We ran r2SCAN+rVV10 on the reaction O-H* + SiH(NMe2)3 → O-SiH(NMe2)2* + HNMe2 (first ligand exchange) on hydroxylated m-ZrO2(-111) with 4.5 bridging OH groups per nm² (1.33 nm² supercell) (remark: this method missed its lab check on barriers) and found that its ΔETS with reactants at infinite separation as reference is -0.53 eV, its reverse barrier height with respect to the products in their adsorbed state is 0.69 eV and its overall activation energy, largest rise from any state to a later one, with desorption included is 0.58 eV. We ran r2SCAN ΔSCF on r2SCAN+rVV10 geometries on a surface Al atom (bonded to 5 O; 1.5 Å below the adsorbate-free surface's top heavy atom; one of 2 alike) beside reacted SiHCl3 (split into Cl2HSi (on Al and O) and Cl (on Al)) on clean α-Al2O3(0001) slab (surface concentration Γ = 0.73 nm⁻²) (remark: its lab check passed, but had no case like this; other products may be lower) and found that its ΔBE(Al 2p3/2) vs. the substrate peak is 0.19 eV, its Al 2p3/2 core-level shift excluding final-state screening, relative to the same line of the substrate is 0.06 eV and its final-state term of ΔEB(Al 2p3/2) relative to the substrate peak is 0.13 eV. We ran DFT-r2SCAN on V_Cu–Mo_Cu in Cu (most stable configuration on the diffusion path) (remark: a rival form or path lies close; the same calculation in PBEsol missed its lab check) and found that its lowest principal elastic dipole moment (positive sign: defect expands the lattice) is 1.3 eV, its middle principal value of the elastic dipole tensor Pij (positive = expands the crystal) is 1.3 eV and its largest eigenvalue of the defect force-dipole tensor (positive when the defect expands the lattice) is 2.0 eV. We ran optB88-vdW//rev-vdW-DF2 on the reaction [CH3][N]1[Si]2[N]([CH3])[C]12[CH3]* → cyclo[C(CH3)(NCH3)N(CH3)Si]* on Ru(10-11) (remark: not checked against measurements; a bond is so stretched that an adsorbate may be little more than its pieces; a pose with a barely broken bond is lower) and found that its ΔE_rxn (species adsorbed separately) is -0.29 eV. We ran optB88-vdW on rev-vdW-DF2 geometries on an ordered monolayer of the thiol C12H26S (R-SH → RS* + H*, R = dodecyl, H* on a surface anion) on (001) face of bare monoclinic WO3 (remark: this kind of calculation missed its lab check; at one density or more, protons moved, so the layer isn't quite the equation's product) and found that its energetically most favourable coverage on a per-molecule basis, of 1.84 and 3.69 is 3.69 molecules/nm². We ran DFT-HSE06 on V_Si–N_C in 4H-CSi (P63mc) (4H polytype, charge 0, spin 3/2, on the hexagonal site of C and the quasi-cubic site of Si, about Cs symmetry, nucleus: C with 4 Si at 1.87 to 1.90 Å, 2.9 Å from the atom with the most spin, mean of 2 alike) (remark: a state with opposed spins is lower; not HSE06's ground state) and found that its isotropic ¹³C hyperfine coupling constant is 6.72 MHz, its anisotropic ¹³C HFC A_aniso (A∥ = A_iso + 2A_aniso) is 1.86 MHz, its net spin within the atom's Voronoi cell is 0.049 electrons, its s-orbital spin population in the atom's PAW sphere is 0.004 electrons and its atomic p spin population ρp (PAW sphere) is 0.028 electrons. We ran DFT-r2SCAN on an O atom (bonded to 3 Zn; 3.43 Å from the defect) at an O vacancy (charge +2; the missing O was bonded to 1 Ga and 2 Zn; nearest metals Zn at 2.1 Å, Ga at 2.5 Å, Zn at 2.5 Å, Ga at 2.6 Å and Ga at 3.7 Å) in amorphous Ga-Zn-O with Ga:Zn = 1:2 (remark: such values missed their lab check; a learned potential made the glass; the sign means little, as η is near 1) and found that its ¹⁷O quadrupolar coupling constant C_Q is -3.29 MHz and its η (EFG) is 0.99. We ran r2SCAN+rVV10 on the antipolar Pbca phase of ZrO2 with Y and Nb substituted on 6.25% and 6.25% of the cation sites, respectively (in-plane lattice fixed to the polar phase's (001) plane at 0% biaxial strain, most stable orientation of this phase, one Zr28Y2Nb2O64 special quasirandom structure) and found that its average Bader charge of Y is 2.25 e, its average Bader charge of Zr is 2.69 e, its average Bader charge of Nb is 2.88 e and its average Bader charge of O is -1.34 e.